| Crystal | Space group | System | Functional | Remark | Result |
|---|---|---|---|---|---|
| HfTiRuCo | P4mm | - | DFT (r2SCAN) | - | lattice constant a 3.124 Å; lattice constant c 6.097 Å; density 10.78 g/cm³; mean distance to the nearest neighbour 2.652 Å |
| UAgSn | #194 | - | DFT (r2SCAN) | - | formation energy -0.14 eV per atom |
| GdGa2 | #191 | uniaxial strain ε = +3% along [1-100] | DFT (PBEsol) | - | magnetic moment 2.39 μB per atom |
| Au2InAsSe4 | #82 | fixed Au2GaAsSe4 cell | hybrid DFT (HSE06) | doubtful | hole mass (harmonic mean over directions) 1.970 m_e |
| Rb4HfTe4 | I-42m | - | LC-ωPBE | - | calculated band gap 7.22 eV |
| AgGa2PSe2 | #119 | -0.5% isotropic strain within the (001) plane | HSEsol | - | calculated smallest direct gap 1.210 eV |
| InAt | Fm-3m | - | LAK | - | hole mass (harmonic mean over directions) 0.274 m_e |
| D019 Fe3Ga | P63/mmc | +2% uniaxial strain along [0001], other dimensions held | TASK | - | magnetic moment 1.91 μB per atom |
| Hf2Rh4NiPd | #65 | - | PET-OMat-S (machine-learned potential) | - | bulk modulus 202 GPa |
| ScZr2As | #63 | - | DFT (PBEsol) | - | lowest optical phonon at the zone centre (negative if imaginary) 98.97 cm⁻¹ |
| MnGe4Se5 | #79 | - | HISS | not the ground state | calculated band gap 1.29 eV |
| LiC2O2 | #12 | - | BLYP+D3 | - | calculated smallest direct gap 2.489 eV |
| ScAuAl | #190 | -0.8% isotropic strain within the (10-10) plane | DFT (PBEsol) | - | density of states within about 0.4 eV of the Fermi level 0.440 states/eV per atom; mean in-plane stress, positive in tension -1.486 GPa |
| TiAl3Cu12 | #42 | uniaxial strain ε = -1% along [100] | DFT (r2SCAN) | - | longest distance from Cu to its first shell of neighbours 2.663 Å; mean transverse strain 0.251 % |
| Al2GeTe | #122 | at 4 gigapascals | DFT (PBEsol) | - | shear modulus (Hill average) 28.70 GPa; Young's modulus (Hill average) 75.88 GPa; elastic constant C11 94.73 GPa; elastic constant C12 59.27 GPa; elastic constant C13 57.99 GPa |
| NaLi2LaBi2 | #164 | - | optB88-vdW | - | elastic constant C33 63.10 GPa; elastic constant C44 29.61 GPa; Poisson's ratio (Hill average) 0.185; longitudinal speed of sound in a polycrystal 3.400 km/s; transverse speed of sound in a polycrystal 2.115 km/s; elastic Debye temperature 233.8 K |